Computed values

Within r2SCAN, an O atom (bonded to 1 In, 1 Ga and 1 Zn; 2.96 Å from the defect) at an O vacancy holding one H (charge +1; as H on metal; the missing O was bonded to 2 In, 1 Ga and 1 Zn; nearest metals Zn at 2.1 Å, Ga at 2.2 Å, In at 2.6 Å, In at 2.7 Å and Ga at 3.3 Å) in low-density amorphous InGaZnO₄ (4.75 g/cm³) (remark: not checked against measurements; a learned potential made the glass; without the cell's charged background, about 0.2 eV higher per unit of positive charge; with the core hole its sign may differ) is found to have an initial-state O 1s binding-energy shift (relative to its element's mean in the defect-free film) of -0.08 eV and an initial-state O 1s binding-energy shift (relative to the same atom without the defect) of 0.07 eV.